Calculated properties

Formula, Symmetry, System, Functional, Remark, Result
"interstitial P segregant at a Σ9 symmetric tilt grain boundary in BCC W (boundary plane (114), tilt axis [1-10])", -, "boundary decorated with one P atom per 0.21 nm², elongated along its normal at 0 K with the cross-section held fixed, bicrystal cell of 34 sites, smallest width 4.5 Å, interboundary distance 13 Å", RPBE, not checked against measurements, relative change in theoretical tensile strength from the clean GB -17.3 %
cubic rhodium (Rh), Fm-3m, P on Rh's site at the coherent twin boundary on (111), r²SCAN, not checked against measurements; a lower structure may be missing, "E_seg at the site nearest the fault plane, negative for binding -0.067 eV; minimum segregation energy among sites near the fault, negative if attractive -0.074 eV"
perovskite cell of 8 SrTiO3 units with 2 of its titanium atoms replaced by tin, -, "one special quasirandom structure, stress-free", GGA-PBEsol, not checked against measurements, formation energy relative to 0.75 perovskite SrTiO3 + 0.25 perovskite SrSnO3 30.3 meV per formula unit
amorphous In-Ga-Zn-O (In:Ga:Zn = 4:1:1), -, "In atom (bonded to 6 O; 3.99 Å from the defect) at an O vacancy holding one H (charge +1; as H on metal; the missing O was bonded to 3 In and 1 Zn; nearest metals In at 2.0 Å, In at 2.2 Å, Zn at 2.3 Å, In at 2.4 Å and Zn at 3.2 Å)", HSE06 on r²SCAN geometries, "such values missed their lab check, which had only other elements; a learned potential made the glass", ¹¹⁵In C_Q 216 MHz